At the HSE06 level, the (H_i–Fe_Ga) defect complex in wurtzite gallium nitride (charge 0, spin 2, about Cs symmetry, nucleus: Ga with 4 N at 1.92 to 1.96 Å, 3.25 Å from the atom with the most spin, mean of 2 alike) shows a quadrupole coupling eQVzz/h of ⁶⁹Ga of -5.43 MHz, a field-gradient asymmetry η of 0.45, a net spin on the atom (in its Voronoi cell) of 0.010 electrons, a net s spin on the atom (in its PAW sphere) of 0.003 electrons, a net p spin on the atom (in its PAW sphere) of 0.005 electrons and a net d spin on the atom (in its PAW sphere) of 0.003 electrons.

According to r²SCAN+rVV10, H2O adsorbed on GaAs(100)-(2×2), ending in As-S pairs (adsorbed without dissociation, 0.78/nm²) has a deformation energy of the surface of 0.01 eV, a deformation energy of the adsorbate of 0.01 eV, an interaction energy of the deformed adsorbate and surface of -0.47 eV, a nonlocal dispersion term of the adsorption energy of -0.11 eV, a zero-point energy change on adsorption of 0.05 eV and a highest harmonic wavenumber of the adsorbate of 3846 cm-1.

According to PBE0-D3(BJ)//ωB97X-D3(BJ), the gas-phase dissociative ionization e⁻ + Si(NHMe) → Si + NHMe⁺ (rearranged) + 2 e⁻ (remark: not checked against measurements) has a thermochemical threshold energy at 0 K of 10.20 eV.

According to r²SCAN+rVV10 with PBEsol's Born charges and ε∞, perovskite-type CaTiO3 in which zirconium replaces 4 of the titanium atoms in 8 formula units (constant-strain, single-domain values at 0 K for one stress-free quasirandom P1 structure, pseudocubic axes ordered a ≤ b ≤ c) (remark: this method missed its lab check; the cell is polar, so this may be a frozen ferroelectric's response; r2SCAN+rVV10 overestimates undoped CaTiO3's permittivity) has a lowest principal static permittivity of 39.8, a middle principal static permittivity of 44.7 and a highest principal static permittivity of 72.4.

According to r²SCAN+rVV10, a surface Si atom (bonded to 3 Co and 2 Si, and to C of the adsorbate; 0.1 Å below the adsorbate-free surface's top heavy atom; one of 2 alike) beside intact adsorbed C2H4 on clean CoSi2(111) with the surface stacking sequence Si/Co/Si (adsorbate coverage of 0.91 per nm²) has a shortest bond length Si-Co of 2.35 Å, a longest bond length Si-Co of 2.40 Å, a shortest bond length Si-Si of 2.49 Å, a longest bond length Si-Si of 2.51 Å and a bond length Si-C (to the adsorbate) of 1.94 Å.

At the ωB97M-V//ωB97X-D3(BJ) level, an intermediate of the gas-phase ligand exchange Mo(CH2CHCH2)Cp(CO)2 + Al(CH3)3 → Mo(CH2CHCH2)(CH3)(CO)2 + Al(CH3)2Cp (singlet, with both the old and the new bonds) (remark: not checked against measurements) shows an enthalpy at 298 K relative to the separated reactants of 91.5 kJ/mol.

At the r²SCAN+rVV10 level, AlN(10-10), with one NH2 on each top Al and one H on each top N, after adsorbing 6.5 HCl per nm² (surface area of 0.93 nm² per cell) shows a mean Bader charge before the modification (lifted surface N bonded to 2 H of the added atoms) of -1.55 e and a mean Bader charge after the modification (lifted surface N bonded to 2 H of the added atoms) of -1.12 e.

At the GGA-PBEsol level, a 2-atom Al cluster on bare α-Al2O3(0001) (lowest form found, unreacted with the surface) (remark: the same calculation in r2SCAN+rVV10 missed its lab check) shows a binding energy per atom against isolated adatoms (positive if bound) of 0.06 eV, an energy to detach one atom as an isolated adatom of 0.12 eV, an energy per atom relative to the bulk metal of 1.01 eV and a binding energy per atom against free atoms (positive if bound) of 2.80 eV.